With hybrid DFT (HSE06), we obtain for Sn6S3TeSe2 (space group Cm) a hole effective mass (harmonic mean over directions) of 0.134 m0.

With DFT (r2SCAN), we obtain for Cu3PSe4 (space group I-42m) (remark: doubtful: the gap is so narrow that the bands may be inverted) an electron effective mass m* of 0.35 m0.